Calculated properties

crystal  symmetry  system  theory  density of states within about 0.2 eV of the Fermi level [states/eV per atom]
Au<sub>7</sub>Cu<sub>2</sub>  P-62m, hexagonal  (10-10)-oriented surface, t<sub>film</sub> = 6.7 Å  r2SCAN+D3(BJ)  0.271